First-principles data

RhNaS2 [#164] / hybrid DFT (HSE06) / calculated band gap 2.04 eV
Y5Mg [P-6m2], on the lattice of Ca5Mg / MS1 / calculated band gap 0.00 eV